DFT results

DFT (r2SCAN) gives monoclinic Co2GaSb (cobalt gallium antimonide) (#12) a V/N of 14.7 Å3/atom.